According to r2SCAN, Mo_Ni at the Σ5 (310)[001] STGB of CsCl-type NiAl (replacing Ni at the most compressed boundary site, coverage of one solute atom per 0.78 nm²) (remark: not checked against measurements) has an energy change on moving the solute from a substitutional site in bulk NiAl to the segregation site of -0.18 eV.